{"compound": "the gas-phase reaction WOCl4(AsH3) → WOCl4 + AsH3", "method": "PBE0-D3(BJ)", "W-L bond length in the reactant (L = leaving ligand, bound through As) [angstrom]": 3.007, "total Wiberg-Mayer bond order to the leaving ligand": 0.23, "relaxed force constant of the bond that breaks [N/m]": 30, "net charge on the dissociating ligand in the undissociated reactant from Bader analysis [e]": 0.11, "electronic dissociation energy to unrelaxed fragments [kJ/mol]": 56}